Computed values

## 4H-SiC, silver substituting for silicon (AgSi), 4H polytype, hexagonal (h) Si site, neutral, 3 unpaired electrons, 1e20 defects/cm³, averaged over directions
HSE06 (partly with r2SCAN force constants) + T-matrix and Boltzmann transport results
remark: the same calculation in r2SCAN missed its lab check; leaves out scattering by the defect's spin or reorientation; from a small supercell, whose images affect the defect strongly
κ_lat at room temperature with boundary scattering (L = 20 nm): 25.5 W m⁻¹ K⁻¹
κ_lat at room temperature with boundary scattering (L = 100 nm): 54.2 W m⁻¹ K⁻¹
κ_lat at room temperature with boundary scattering (L = 1000 nm): 87.7 W m⁻¹ K⁻¹

## alpha-Al2O3 (R-3c), Cd on Al's site, charge -1, no free-carrier scattering, 1e20 defects/cm³, averaged over directions
HSE06 (partly with r2SCAN force constants) + T-matrix and Boltzmann transport results
remark: the same calculation in r2SCAN missed its lab check on dopants that give free carriers; may not be converged in the phonon mesh
lattice thermal conductivity κL at room temperature in the mass-only approximation for defect scattering: 29.2 W m⁻¹ K⁻¹